DFT results

compound & system & functional & remark & maximum zone-center phonon frequency (no LO-TO splitting) [1/cm] \\
\hline
PtS2 & sheet & GFN1-xTB (tight binding) & without LO-TO splitting & 325 \\
PbO & sheet, +1% uniaxial strain along a shortest lattice vector & PBEsol & without LO-TO splitting & 514 \\